Computed values

atomic Br adsorbed on Si-terminated hexagonal MoSi2(10-11) by rev-vdW-DF2 (remark: this method missed its lab check; the surface itself rearranges) => ΔE$_{ads}$ (negative for stable adsorption) -3.13 eV, E$_{f}$ (vs. HBr(g), H$_{2}$(g)) -1.45 eV
cyclo[CH(SiH$_{3}$)CHCHCHCH] adsorbed on Si-terminated C54-TiSi$_{2}$(111) by RPBE//rev-vdW-DF2 (remark: the same calculation in rev-vdW-DF2 missed its lab check; some starts fell apart, so it may be short-lived) => ΔE$_{ads}$ (negative for stable adsorption) 0.35 eV, E$_{f}$ [SiH$_{4}$(g)/CH$_{4}$(g)/H$_{2}$(g) reference] 7.02 eV
CF$_{2}$ adsorbate on a substrate-free WS$_{2}$ monolayer, coverage 0.72 per nm², intact by rev-vdW-DF2//r2SCAN+rVV10 (remark: not checked against measurements) => binding energy to the surface (negative if bound) -0.16 eV
Si$_{2}$Cl$_{6}$ adsorbed on the clean MgO(100) surface, coverage 0.71 per nm², intact by RPBE-D3//r2SCAN+rVV10 (remark: not checked against measurements; a bond of the surface opens) => binding energy to the surface (negative if bound) -1.76 eV